Computed values

When RuSbO4 in I41md, No. 109 is calculated with LAK, the calculated density is 6.82 g/cm³.